First-principles data

When the first Si-O hydrolysis transition state (SiO$_2$ cluster model SiF$_3$-OSiH$_3$, aqueous) (4 further explicit waters, in pure water, associative path; at this point: Si-O forms) is calculated with ωB97M-V/SMD//B3LYP-D4, the Wiberg bond order (WBO) of the silicon–oxygen bond to the leaving group is 0.77, the partial charge on the central Si from IAO population analysis is 2.08 e, the IAO charge on the leaving O is -1.02 e and the Si-O WBO (bond being formed) is 0.22.

We ran r²SCAN+rVV10//rev-vdW-DF2 on MoOCl$_4$ adsorbed on Mo(321) with a precoverage of 7.2 CO nm⁻² (1.11 nm² cell) (remark: the same calculation in rev-vdW-DF2 missed its lab check on clean surfaces; the layer rearranges into a higher form than its reference, and a lower one may exist; it may split as it lands) and found that its adsorption energy (negative values indicate binding) is -4.86 eV and its coverage-induced change in adsorption energy from the clean surface (positive if weaker) is 2.73 eV.

We ran transition-state theory on PBEsol with r²SCAN+rVV10's prefactor on a single B atom adsorbed on Ir(100) (remark: the same calculation in r2SCAN+rVV10 missed its lab check on barriers) and found that its single-path hopping rate in the most favorable direction at 25 °C is 3.2e-18 s⁻¹, its single-path hopping rate in the most favorable direction at 100 °C is 4.2e-12 s⁻¹, its single-path hopping rate in the most favorable direction at 250 °C is 4.1e-05 s⁻¹ and its single-path hopping rate in the most favorable direction at 400 °C is 0.30 s⁻¹.

We ran DD-r²SCAN on the complex formed by As substituting for Ge and As substituting for Ge in argutite (GeO$_2$) (in its lowest form at each charge) (remark: the pair may not be bound; its two charges lie on unlike sites or axes; not checked against measurements) and found that its (0/2+) thermodynamic transition level above the valence band edge is 4.06 eV, its pressure coefficient of the (+2/0) transition level relative to the valence band maximum is 31 meV/GPa and its d[E$_C$ − ε(+2/0)]/dP is 21 meV/GPa.

We ran RPBE//r²SCAN+rVV10 on the etch step HF(g) → F (on 1 Ta) + H (on 1 C) (HF breaking its H-F bond) on clean TaC(100) slab (1.29 nm² cell) (remark: not checked against measurements) and found that its adsorption energy of the reactant in the initial state, negative when bound is -0.12 eV and its reaction energy from the separated reactants to the product is -0.85 eV.

We ran HSE06 on r²SCAN+rVV10 geometries on wurtzite GaN containing 25 at.% neodymium relative to total cations (stress-free, one quasi-random Ga36Nd12N48 cell) (remark: this method missed its lab check; 4f levels left out) and found that its calculated band gap E$_g$ (counting any defect levels) is 2.66 eV.

We ran ωB97M-V/C-PCM//B3LYP-D4 on water-induced rupture of the Ge–Ge bond in the model germanium cluster GeH(OH)$_2$-GeH$_3$ with the aid of NH$_3$ in aqueous medium (3 further explicit waters, etchant at 1 mol/L, associative path) (remark: this method missed its lab check; ωB97M-V's barriers for Ge and SiGe are far above those from measured etch rates) and found that its ΔG‡ at 25 °C (maximum rise in G from the reactants or any prior minimum) is 98.5 kJ/mol and its lg(k/s⁻¹) per bond from Eyring theory at 25 °C and c(etchant) = 1 mol/L is -4.5.

We ran r²SCAN on HSE06 geometries on the complex formed by B substituting for Si and a F interstitial defect in 4H-SiC (4H polytype, charge -1, spin 1/2, on the quasi-cubic site of Si, about C1 symmetry, nucleus: C with 3 Si at 1.80 to 1.83 Å and 1 F at 1.90 Å, with the most spin) (remark: this charge is never the stable one) and found that its Voronoi spin population of the atom is 0.602 electrons.

We ran r²SCAN+rVV10 + harmonic transition-state theory on rescaled rev-vdW-DF2 geometries and vibrations on outward diffusion of N at the Ru(10-10) surface (the most weakly bound atom of an adsorbed layer of 4.3 N atoms/nm² (3 per cell), with the others left on the surface, from its most stable site up to 2.15 Å deep to that on the surface) (remark: not checked against measurements) and found that its log10 of the rate coefficient in 1/s at 200 °C is 12.3, its log10 of the rate coefficient in 1/s at 300 °C is 12.4 and its log10 of the rate coefficient in 1/s at 400 °C is 12.5.

When the complex formed by Nb substituting for Hf and a F interstitial defect in monoclinic HfO$_2$ (charge -2, spin 1, about C1 symmetry) is calculated with PBEsol on HSE06 geometries, the net spin magnetization summed over all F sites is 0.01 electrons, the net spin magnetization summed over all Hf sites is 0.20 electrons, the net spin magnetization summed over all Nb sites is 1.30 electrons and the net spin magnetization summed over all O sites is 0.48 electrons.

When mode I cleavage on (10-11) in AlN [P6$_3$mc, hexagonal] (wurtzite structure, cut between atomic planes 0.39 Å apart, with Al outermost on both sides) is calculated with PBEsol on rescaled r²SCAN geometries (remark: not checked against measurements; may depend on the slab's thickness), the relaxed W$_{sep}$ (1×1 cell, total for the two surfaces) is 6.66 J/m2 and the ideal work of separation W$_{sep}$ to create two unrelaxed surfaces is 8.31 J/m2.

We ran LAK on r²SCAN geometries on an O atom (bonded to 1 In and 3 Zn; 3.83 Å from the defect) at an O vacancy holding one H (charge -1; as H on metal; the missing O was bonded to 1 In and 2 Zn; nearest metals Zn at 1.9 Å, Zn at 2.0 Å, In at 2.4 Å, In at 2.7 Å and Zn at 2.8 Å) in amorphous In-Ga-Zn oxide (In:Ga:Zn = 5:1:6) (remark: such values missed their lab check; a learned potential made the glass; metals trap two of the electrons, and in HSE06 such forms are almost never as stable as charge +1) and found that its ¹⁷O quadrupolar coupling constant C_Q is -1.60 MHz.

When MoF6 adsorbed on Si-terminated tetragonal MoSi2(112) precovered with 14.5 F per nm² (1.24 nm² cell) is calculated with RPBE//rev-vdW-DF2 (remark: the same calculation in rev-vdW-DF2 missed its lab check on clean surfaces; the surface itself rearranges; the layer rearranges into a lower form than its reference; it may split as it lands; a ligand has nearly left the adsorbed molecule; the layer has a lower arrangement that the search missed; may include a further rebuilding of the surface), the coverage-induced change in adsorption energy from the clean surface (positive if weaker) is 2.25 eV.

We ran one-shot HSE06 on r²SCAN+rVV10 orbitals and geometries on an unsupported 6-cation-layer Hf$_{0.5}$Zr$_{0.5}$O$_2$ (-111) slab cleaved from the monoclinic P21/c phase (Hf and Zr in alternate planes, bare, doped with 2 Ga for Hf and 1 O vacancy per 44 Å² cell, dopants in the outermost cation layer) (remark: the same calculation in r2SCAN+rVV10 missed its lab check) and found that its segregation energy of Ga from the film's middle, negative if favorable is -0.778 eV per Ga.

We ran DD-PBE0 on HSE06 geometries on the complex formed by Al substituting for Ga and Cd substituting for Ga in hexagonal GaN (charge 0, spin 1/2, about Cs symmetry, nucleus: Ga with 4 N at 1.94 to 1.95 Å, 3.52 Å from the atom with the most spin) (remark: the isotropic part lacks core polarization) and found that its isotropic hyperfine parameter a(⁶⁹Ga) is -15.2 MHz and its b(⁶⁹Ga) (axial hf term, A∥ = a + 2b) is 0.41 MHz.

We ran r²SCAN+rVV10 on a surface Y atom (bonded to 5 O, and to S of the adsorbate; 0.9 Å below the adsorbate-free surface's top heavy atom; one of 3 alike) beside reacted EtSH (split into C2H5S (on Y) and H (on O)) on uncovered (111) face of Y$_2$O$_3$ in its bixbyite form (coverage 0.52 per nm²) (remark: other products may be lower) and found that its minimum bond distance r$_{min}$(Y–O) is 2.18 angstrom, its maximum bond distance r$_{max}$(Y–O) is 2.37 angstrom and its Y–S bond length to the adsorbate is 2.92 angstrom.

When F on O's site next to a vacancy of O in α-quartz SiO2 [P3221] (net spin 1 μB at charge 0 and 0 μB at charge -1, in a metastable form at charge 0) is calculated with r2SCAN meta-GGA (remark: it has rearranged away from the named sites; such values missed their lab check), the Franck–Condon relaxation energy in charge state 0 after a vertical transition from charge state -1 is 2.26 eV and the Franck–Condon relaxation energy in charge state -1 after a vertical transition from charge state 0 is 3.24 eV.

We ran r2SCAN meta-GGA on interstitial H near the interface of pseudomorphic Al0.5Ga0.5N on GaN(0001) (0.1 Å into the Al0.5Ga0.5N from interface 2, the N face, (000-1), of GaN against Al0.5Ga0.5N, bonded to 1 Ga + 1 N at charge +1, bonded to 2 Al + 1 Ga at charge -1) (remark: one site in one model; one charge is only metastable; the same calculation in HSE06 missed its lab check) and found that its E(+1/0) − E$_V$, with E$_V$ of GaN is 2.93 eV.

When an ordered monolayer of the thiol C11H22S (R-SH → RS* + ½ H2, R = undec-10-enyl) on clean Al(111) (4.15 molecules per nm², 2 per cell) is calculated with r²SCAN+rVV10 on rev-vdW-DF2 geometries (remark: not checked against measurements; a thicker slab binds a little more weakly), the energy of reaction per attached molecule starting from the unfunctionalised substrate and the gas (negative if downhill) is -1.98 eV.

When an O atom (bonded to 3 Ga at 1.78 to 1.94 Å) in amorphous indium-gallium oxide (1:2 In:Ga) (defect-free, quenched sample 3) is calculated with HSE06 on r²SCAN geometries (remark: such values missed their lab check; a learned potential made the glass), the ¹⁷O quadrupolar coupling constant C_Q is 5.20 MHz.

We ran r²SCAN with half a core hole on an O atom (of a hydroxyl; neighbours In at 2.18 Å (which has 6 O), In at 2.35 Å (6 O), In at 2.36 Å (6 O); H at 0.974 Å; 0.97 Å from the defect) at interstitial H (charge +1; as a hydroxyl; nearest metals In at 2.7 Å, In at 2.8 Å, In at 2.9 Å, In at 2.9 Å and In at 3.0 Å) in amorphous In-Ga-Zn oxide (In:Ga:Zn = 2:3:1) (1 eV broadening, energy scale calibrated to ZnO's measured peak) (remark: such values missed their lab check; a learned potential made the glass) and found that its E$_{onset}$ (O K-edge, σ = 0.25 Mb) is 533.46 eV, its center of mass of the O K-edge XAS spectrum between 528 and 548 eV is 539.55 eV, its O K-edge NEXAFS peak position (1st of 4) is 534.7 eV, its O K-edge absorption peak energy (2nd of 4 peaks) is 536.9 eV, its O K-edge absorption peak energy (3rd of 4 peaks) is 538.9 eV and its position of the 4th of 4 absorption peaks at the O K edge is 541.6 eV.

When H interstitial close to the Si(110)/SiO$_2$ interface (5.2 Å into the amorphous SiO2 from interface 2, bonded to 1 O at charge +1, bonded to 1 Si at charge -1, Fermi level at the VBM of Si, against H2 molecules) is calculated with HISS (remark: one site in one model; its depth differs with its charge; not checked against measurements), the E$_{form}$(q = -1) is 3.37 eV.

When Al diffusion along the Σ3 (112)[1-10] symmetric tilt grain boundary in fcc Rh is calculated with RPBE (remark: the same calculation in r2SCAN missed its lab check), the excess energy of Al on a substitutional site over the most favorable Al configuration there is 0.00 eV, the energy of substitutional Al paired with an Rh-site vacancy, relative to the lowest-energy Al state there is 1.39 eV and the Al interstitial(cy) energy relative to the Al ground-state configuration there is 1.47 eV.

When Mo$_3$Al [Pm-3n, cubic] (Cr3Si-type structure, in tension along [100], other stresses relaxed) is calculated with r2SCAN meta-GGA (remark: past the first instability in r2SCAN), the bond length d of the most stretched Mo–Mo pair at a tensile strain of 35% is 3.338 angstrom.